Formula; Symmetry; Functional; Result
YBiO3; R-3; r²SCAN, of the electrons alone, at long wavelengths; "linear birefringence 0.105; optical refractive index 2.063"
Na2SrGeSb2(PO4)6; C2/c; DFT (PBEsol); magnetization M 0.00 μB per atom